Computed values

According to r2SCAN+rVV10, Cs$_3$KCu$_2$As$_2$ (space group Pm) has a mean Bader charge (Cs) of 0.67 e, a mean Bader charge (K) of 0.76 e, a mean Bader charge (Cu) of -0.12 e and a mean Bader charge (As) of -1.26 e. According to DFT (r2SCAN), Ba$_2$PdZn$_7$ (space group P-4m2) has a plasma frequency of 4.17 eV, a rms Fermi velocity of 4.83 ×10⁵ m/s, a resistivity times mean free path of 15.1 ×10⁻¹⁶ Ω m², a lowest plasma frequency of 3.41 eV, a highest plasma frequency of 4.51 eV and a resistivity times mean free path along best axis of 12.9 ×10⁻¹⁶ Ω m². At the DFT (r2SCAN) level, Hf$_{10}$MnSb$_5$ (space group I422) shows a nearest neighbours (Hf–Hf) of 2.78 Å, a nearest neighbours (Mn–Sb) of 2.78 Å, a nearest neighbours (Hf–Mn) of 2.87 Å and a nearest neighbours (Hf–Sb) of 2.91 Å. At the DFT (r2SCAN) level, Li$_4$PdGeO$_6$ (space group C2) shows a formation energy of -1.8 eV/atom. According to DFT (r2SCAN), BaCa$_2$PtO$_5$ (space group Immm) has a gap slope with pressure of 16.9 meV/GPa, a calculated gap slope with log volume of -2.18 eV, a calculated least direct gap slope with log volume of -3.79 eV and a hydrostatic bulk modulus of 129 GPa. Experimentally, Nb2O5 (I4/mmm) has a density of 4.4 g/cm³ (M, X-ray density). According to DFT (r2SCAN), M-Nb$_2$O$_5$ (space group I4/mmm) has a density of 4.44 g/cm³. At the DFT (r2SCAN) level, LaRh$_3$SiB (space group Cmcm) shows an electrons per atom (filled shells, La 5d) of 1.9, a band centre from the Fermi level (filled shells, La 5d) of -2.80 eV, an electrons per atom (filled shells, La 4f) of 0.2, a band centre from the Fermi level (filled shells, La 4f) of -1.87 eV, an electrons per atom (filled shells, Rh 4d) of 8.3 and a band centre from the Fermi level (filled shells, Rh 4d) of -3.02 eV. At the DFT (r2SCAN) level, MgHfNiCu (space group F-43m) shows a nearest neighbours (Hf–Ni) of 2.70 Å, a nearest neighbours (Mg–Cu) of 2.70 Å and a nearest neighbours (Mg–Ni) of 2.70 Å. At the DFT (r2SCAN) level, Co6NiPt5 (space group Immm) shows a magnetisation of 1.12 T and a spin polarisation at Fermi level of -53 %. According to DFT (r2SCAN), Y$_5$ScS$_6$ (space group C2/m) has an absorption of a small sphere in water (400 to 700 nm) of 67 μm²/μm³ and an absorption of a small sphere in water (700 to 1350 nm) of 2.5 μm²/μm³. According to DFT (r2SCAN), Mn₂YBC (space group Cm, no. 8) has an elastic constant (C11) of 282 GPa, an elastic constant (C12) of 82.1 GPa, an elastic constant (C13) of 37.1 GPa, an elastic constant (C22) of 252 GPa, an elastic constant (C23) of 98.9 GPa and an elastic constant (C33) of 272 GPa. At the r2SCAN+U level, Li$_4$CoSiO$_6$ (space group C2) shows a mean Bader charge (Li) of 0.90 e, a mean Bader charge (Co) of 1.64 e, a mean Bader charge (Si) of 3.31 e and a mean Bader charge (O) of -1.42 e. At the r2SCAN+rVV10 level, spinel Lu$_2$MgSe$_4$ shows a mean electron effective mass of 0.40 m_e. According to DFT (r2SCAN), Sc$_3$PtAg$_2$ (space group Cmmm) has a plasma frequency of 4.32 eV, a rms Fermi velocity of 4.62 ×10⁵ m/s, a resistivity times mean free path of 12.9 ×10⁻¹⁶ Ω m², a lowest plasma frequency of 3.98 eV, a highest plasma frequency of 4.60 eV and a resistivity times mean free path along best axis of 11.3 ×10⁻¹⁶ Ω m². According to DFT (r2SCAN), Ti$_2$VMo$_3$ (space group Cmmm) has an absorption of a small sphere in water (400 to 700 nm) of 12 μm²/μm³ and an absorption of a small sphere in water (700 to 1350 nm) of 4.3 μm²/μm³. At the DFT (r2SCAN) level, La$_2$Pd$_3$Ga$_4$Sn (space group P-4m2) (remark: metallic, and in good metals electrons carry most of the heat) shows a bulk over shear modulus of 3.43, a longitudinal sound speed of 4.11 km/s, a transverse sound speed of 1.88 km/s, a mean sound speed of 2.12 km/s, a Debye temperature of 231 K and a minimum lattice thermal conductivity of 0.59 W/(m K).